DFT results

Task: estimate the HSE06 on r²SCAN geometries result for a Zn atom (bonded to 5 O; 3.57 Å from the defect) at interstitial H (charge -1; as H on metal; nearest metals Zn at 1.6 Å, Zn at 1.7 Å, In at 3.1 Å, In at 3.4 Å and Zn at 3.4 Å) in amorphous oxide with a metal composition of In:Ga:Zn = 5:1:6 (remark: such values missed their lab check; a learned potential made the glass; usually not the lowest form at this charge; includes a lasting rearrangement of the glass).
Answer: quadrupole coupling C_Q of ⁶⁷Zn -24.9 MHz

Task: estimate the HSE06 on r²SCAN geometries result for a Zn atom (with a share of the trapped electrons; neighbours O at 2.02, 2.06 and 2.14 Å; nearest metal In at 2.59 Å; 3.03 Å from the defect) at an O vacancy holding one H (charge -1; as H on metal; the missing O was bonded to 1 In, 1 Ga and 1 Zn; nearest metals Ga at 1.8 Å, Zn at 2.1 Å, In at 2.6 Å, Zn at 3.0 Å and Ga at 3.2 Å) in amorphous oxide with a metal composition of In:Ga:Zn = 1:2:1 (remark: such values missed their lab check; a learned potential made the glass; it may ionize in a larger cell; metals trap two of the electrons, and in HSE06 such forms are almost never as stable as charge +1).
Answer: quadrupole coupling C_Q of ⁶⁷Zn -16.9 MHz and field-gradient asymmetry η 0.79

Task: estimate the LAK on r²SCAN geometries result for a Zn atom (bonded to 4 O; 3.48 Å from the defect) at an O vacancy (charge 0; the missing O was bonded to 1 Ga and 2 Zn; nearest metals Zn at 1.6 Å, Zn at 1.6 Å, Ga at 1.6 Å, Zn at 3.3 Å and Zn at 3.4 Å) in amorphous Ga-Zn mixed oxide with a molar Ga-to-Zn ratio of 1:2 (remark: such values missed their lab check; a learned potential made the glass).
Answer: quadrupole coupling C_Q of ⁶⁷Zn 37.2 MHz

Q: What does r²SCAN give for a Zn atom (bonded to 4 O; 3.11 Å from the defect) at interstitial H (charge -1; as a hydroxyl; nearest metals Zn at 2.2 Å, Zn at 2.4 Å, Zn at 2.5 Å, Zn at 2.5 Å and Zn at 2.6 Å) in amorphous In-Zn mixed oxide with a molar In-to-Zn ratio of 1:2 (remark: such values missed their lab check; a learned potential made the glass; it may ionize in a larger cell; metals trap two of the electrons, and in HSE06 such forms are almost never as stable as charge +1; includes a lasting rearrangement of the glass)?
A: The quadrupole coupling C_Q of ⁶⁷Zn is 40.9 MHz and the field-gradient asymmetry η is 0.32.

Q: What does LAK on r²SCAN geometries give for a Zn atom (bonded to 4 O; 3.17 Å from the defect) at an O vacancy holding one H (charge +1; as H on metal; the missing O was bonded to 1 In and 3 Zn; nearest metals Zn at 1.7 Å, Zn at 2.2 Å, In at 2.2 Å, Zn at 2.5 Å and Zn at 3.2 Å) in amorphous In-Zn oxide (In:Zn = 1:3) (remark: such values missed their lab check; a learned potential made the glass)?
A: The quadrupole coupling C_Q of ⁶⁷Zn is 30.6 MHz.

Task: estimate the HSE06 on r²SCAN geometries result for a Zn atom (bonded to 4 O; 3.68 Å from the defect) at an O vacancy holding one H (charge +1; as H on metal; the missing O was bonded to 1 Ga and 3 Zn; nearest metals Zn at 1.7 Å, Zn at 2.1 Å, Zn at 2.2 Å, Ga at 3.0 Å and Zn at 3.4 Å) in amorphous Ga-Zn oxide (Ga:Zn = 1:5) (remark: such values missed their lab check; a learned potential made the glass; the sign means little, as η is near 1).
Answer: quadrupole coupling C_Q of ⁶⁷Zn -17.9 MHz

Q: What does r²SCAN give for a Zn atom (bonded to 4 O at 1.97 to 2.09 Å) in amorphous oxide with a metal composition of In:Ga:Zn = 1:3:6 (pristine structure from quench run 7) (remark: such values missed their lab check; a learned potential made the glass)?
A: The quadrupole coupling C_Q of ⁶⁷Zn is 23.8 MHz and the field-gradient asymmetry η is 0.46.

Q: What does HSE06 on r²SCAN geometries give for a Zn atom (bonded to 4 O at 1.89 to 2.01 Å) in amorphous In-Ga-Zn oxide (In:Ga:Zn = 2:1:1) (defect-free, quenched sample 8) (remark: such values missed their lab check; a learned potential made the glass)?
A: The quadrupole coupling C_Q of ⁶⁷Zn is -21.5 MHz.

Q: What does LAK on r²SCAN geometries give for a Zn atom (bonded to 5 O; to 4 O without the defect; 2.46 Å from the defect) at interstitial H (charge -1; as a hydroxyl; nearest metals Zn at 2.5 Å, Zn at 2.5 Å, In at 2.7 Å, Zn at 2.7 Å and Zn at 2.8 Å) in amorphous In-Ga-Zn oxide (In:Ga:Zn = 1:1:4) (remark: such values missed their lab check; a learned potential made the glass; metals trap two of the electrons, and in HSE06 such forms are almost never as stable as charge +1; includes a lasting rearrangement of the glass)?
A: The quadrupole coupling C_Q of ⁶⁷Zn is 5.5 MHz.

Task: estimate the HSE06 on r²SCAN geometries result for a Zn atom (bonded to 4 O; 3.80 Å from the defect) at an O vacancy holding two H (charge 0; as two H on metals; the missing O was bonded to 4 Zn; nearest metals Zn at 1.7 Å, Zn at 2.0 Å, Zn at 2.1 Å, Zn at 2.6 Å and In at 3.1 Å) in amorphous In-Zn mixed oxide with a molar In-to-Zn ratio of 1:5 (remark: such values missed their lab check; a learned potential made the glass).
Answer: quadrupole coupling C_Q of ⁶⁷Zn 32.9 MHz

Q: What does HSE06 on r²SCAN geometries give for a Zn atom (bonded to 4 O at 1.91 to 2.04 Å) in amorphous In-Zn mixed oxide with a molar In-to-Zn ratio of 5:1 (pristine structure from quench run 4) (remark: such values missed their lab check; a learned potential made the glass)?
A: The quadrupole coupling C_Q of ⁶⁷Zn is 29.4 MHz.

Q: What does HSE06 on r²SCAN geometries give for a Zn atom (bonded to 3 O; to 4 O without the defect; 1.69 Å from the defect) at an O vacancy with one H 2.7 Å away (charge -1; as H on metal; the missing O was bonded to 2 In and 1 Zn; the metals nearest to the vacant site are Zn at 1.7 Å, In at 1.7 Å, In at 2.3 Å, Zn at 3.2 Å and In at 3.3 Å) in amorphous InGaZnO4 of low density (5.53 g/cm³) (remark: such values missed their lab check; a learned potential made the glass; metals trap two of the electrons, and in HSE06 such forms are almost never as stable as charge +1; the sign means little, as η is near 1)?
A: The quadrupole coupling C_Q of ⁶⁷Zn is 10.7 MHz.

Task: estimate the LAK on r²SCAN geometries result for a Zn atom (bonded to 4 O; 3.17 Å from the defect) at an O vacancy (charge 0; the missing O was bonded to 1 Ga and 3 Zn; nearest metals Zn at 1.2 Å, Ga at 1.4 Å, Zn at 3.0 Å, Zn at 3.2 Å and Ga at 3.2 Å) in amorphous In-Ga-Zn oxide (In:Ga:Zn = 1:3:2) (remark: such values missed their lab check; a learned potential made the glass; includes a lasting rearrangement of the glass).
Answer: quadrupole coupling C_Q of ⁶⁷Zn 23.3 MHz

Q: What does HSE06 on r²SCAN geometries give for a Zn atom (bonded to 4 O at 1.91 to 2.03 Å) in amorphous In-Ga-Zn oxide (In:Ga:Zn = 2:1:3) (defect-free, quenched sample 4) (remark: such values missed their lab check; a learned potential made the glass)?
A: The quadrupole coupling C_Q of ⁶⁷Zn is 20.1 MHz.

Task: estimate the r²SCAN result for a Zn atom (bonded to 4 O; 3.27 Å from the defect) at interstitial H (charge -1; as a hydroxyl; nearest metals Zn at 2.6 Å, In at 2.6 Å, In at 2.9 Å, In at 2.9 Å and In at 3.0 Å) in amorphous In-Ga-Zn oxide (In:Ga:Zn = 2:1:2) (remark: such values missed their lab check; a learned potential made the glass; it may ionize in a larger cell; metals trap two of the electrons, and in HSE06 such forms are almost never as stable as charge +1).
Answer: quadrupole coupling C_Q of ⁶⁷Zn -21.9 MHz and field-gradient asymmetry η 0.49

Task: estimate the r²SCAN result for a Zn atom (bonded to 3 O and 1 H; to 4 O without the defect; 1.67 Å from the defect) at interstitial H (charge -1; as H on metal; nearest metals Zn at 1.6 Å, Zn at 1.7 Å, Ga at 2.8 Å, Ga at 3.3 Å and Zn at 3.4 Å) in amorphous Ga-Zn oxide (Ga:Zn = 1:1) (remark: such values missed their lab check; a learned potential made the glass; usually not the lowest form at this charge; includes a lasting rearrangement of the glass; the sign means little, as η is near 1).
Answer: quadrupole coupling C_Q of ⁶⁷Zn -20.6 MHz and field-gradient asymmetry η 0.98

Task: estimate the HSE06 on r²SCAN geometries result for a Zn atom (bonded to 4 O; 3.31 Å from the defect) at an O vacancy (charge 0; the missing O was bonded to 1 Ga and 3 Zn; nearest metals Ga at 1.4 Å, Zn at 1.7 Å, Zn at 1.7 Å, Zn at 2.3 Å and Zn at 3.3 Å) in amorphous oxide with a metal composition of In:Ga:Zn = 1:1:2 (remark: such values missed their lab check; a learned potential made the glass).
Answer: quadrupole coupling C_Q of ⁶⁷Zn -23.3 MHz

Task: estimate the HSE06 on r²SCAN geometries result for a Zn atom (bonded to 4 O; to 5 O without the defect; 2.52 Å from the defect) at an O vacancy (charge 0; the missing O was bonded to 2 Ga and 2 Zn; nearest metals Ga at 1.6 Å, Ga at 1.8 Å, Zn at 2.5 Å, Zn at 2.6 Å and Zn at 2.8 Å) in amorphous Ga-Zn mixed oxide with a molar Ga-to-Zn ratio of 2:1 (remark: such values missed their lab check; a learned potential made the glass; the sign means little, as η is near 1).
Answer: quadrupole coupling C_Q of ⁶⁷Zn -27.8 MHz

Q: What does LAK on r²SCAN geometries give for a Zn atom (bonded to 4 O; 3.67 Å from the defect) at two interstitial H from a split H2 (charge 0; as one H on metal and a hydroxyl; the metals nearest to either H are Zn at 1.6 Å, Zn at 2.4 Å, In at 2.5 Å, Zn at 2.6 Å and In at 2.7 Å) in amorphous In-Zn mixed oxide with a molar In-to-Zn ratio of 2:1 (remark: such values missed their lab check; a learned potential made the glass; the sign means little, as η is near 1)?
A: The quadrupole coupling C_Q of ⁶⁷Zn is -20.3 MHz.

Q: What does r²SCAN give for a Zn atom (bonded to 5 O at 1.97 to 2.19 Å) in amorphous oxide with a metal composition of In:Ga:Zn = 1:4:1 (pristine structure from quench run 4) (remark: such values missed their lab check; a learned potential made the glass)?
A: The quadrupole coupling C_Q of ⁶⁷Zn is 20.6 MHz and the field-gradient asymmetry η is 0.55.

Task: estimate the LAK on r²SCAN geometries result for a Zn atom (bonded to 4 O; 3.57 Å from the defect) at an O vacancy (charge +2; the missing O was bonded to 3 In; nearest metals In at 2.2 Å, In at 2.5 Å, In at 3.1 Å, Ga at 3.5 Å and In at 3.5 Å) in amorphous In-Ga-Zn oxide (In:Ga:Zn = 3:1:1) (remark: such values missed their lab check; a learned potential made the glass).
Answer: quadrupole coupling C_Q of ⁶⁷Zn 24.6 MHz

Q: What does HSE06 on r²SCAN geometries give for a Zn atom (bonded to 4 O at 1.88 to 2.22 Å) in amorphous oxide with a metal composition of In:Ga:Zn = 3:2:1 (pristine structure from quench run 4) (remark: such values missed their lab check; a learned potential made the glass)?
A: The quadrupole coupling C_Q of ⁶⁷Zn is -29.5 MHz.

Task: estimate the HSE06 on r²SCAN geometries result for a Zn atom (bonded to 4 O; 3.02 Å from the defect) at interstitial H (charge -1; as a hydroxyl; nearest metals Ga at 2.3 Å, In at 2.8 Å, In at 2.8 Å, In at 2.9 Å and Ga at 2.9 Å) in amorphous oxide with a metal composition of In:Ga:Zn = 2:3:1 (remark: such values missed their lab check; a learned potential made the glass; metals trap two of the electrons, and in HSE06 such forms are almost never as stable as charge +1; includes a lasting rearrangement of the glass; the sign means little, as η is near 1).
Answer: quadrupole coupling C_Q of ⁶⁷Zn 7.1 MHz

Task: estimate the r²SCAN result for a Zn atom (bonded to 4 O; 3.25 Å from the defect) at interstitial H (charge +1; as a hydroxyl; nearest metals In at 2.6 Å, In at 2.7 Å, In at 2.8 Å, Zn at 3.0 Å and In at 3.1 Å) in amorphous In-Zn mixed oxide with a molar In-to-Zn ratio of 1:1 (remark: such values missed their lab check; a learned potential made the glass; the sign means little, as η is near 1).
Answer: quadrupole coupling C_Q of ⁶⁷Zn 27.5 MHz and field-gradient asymmetry η 0.97